Calculated properties

Within PBEsol, rhombohedral La2SbSe(11-20) (R-3m) (film thickness 8.9 Å) is found to have a density of states within about 0.2 eV of the Fermi level of 0.523 states/eV per atom.